First-principles data

CaPuO2Br (space group P21/m); r²SCAN+U; calculated minimum direct band gap 1.73 eV; calculated SOC-corrected band gap 1.32 eV
Ba4MnPa3O12 (space group Im-3m); r2SCAN; main component V_zz of the EFG tensor at Ba -4.91 ×10²¹ V/m²; quadrupole asymmetry parameter for barium 0.00; size of the Ba NMR quadrupolar coupling C_Q 28.0 MHz; highest nuclear quadrupole resonance frequency of barium 14.0 MHz; main component V_zz of the EFG tensor at Mn 0.00 ×10²¹ V/m²
RbK3Np2Se6 (space group C2/m); r²SCAN+rVV10; volume 31.5 A^3/atom
Nb6RuAl (space group Pm-3); r2SCAN; Fermi-level density of states 0.71 per eV per atom
AlSBr (space group Pca21); HSE06; calculated energy band gap 4.95 eV
Sc2ZrCo2 (space group C2/c); r2SCAN; Fermi-level density of states 0.80 per eV per atom
Rb2Ag2SeS (space group Amm2); r²SCAN+rVV10; hole effective mass along b 0.75 m_e; effective mass of holes in the a direction 1.4 m_e; c-axis hole mass m_h,c 8.4 m_e
Sr3BiO6 (space group R-3); r2SCAN; ΔE_f -2.16 eV atom⁻¹
CaRh3O6 (space group P21/m); r2SCAN; closest Rh–O contact distance 1.92 Å; closest Ca–O contact distance 2.40 Å
Ti2CoRh (space group Fm-3m); r2SCAN; ε″ (interband, 3 eV) 24; ε″ (interband, 5 eV) 12
Rb5H4Cl (space group Immm); r²SCAN+rVV10; mean Bader charge on rubidium atoms 0.79 e; mean Bader charge on hydrogen atoms -0.78 e; mean Bader charge on chlorine atoms -0.85 e
MgPtCuIn (space group F-43m); r2SCAN; ε″ (interband, 0.5 eV) 36; ε″ (interband, 0.75 eV) 35; ε″ (interband, 1 eV) 12; ε″ (interband, 1.25 eV) 5.5; ε″ (interband, 1.5 eV) 4.2; ε″ (interband, 2 eV) 4.9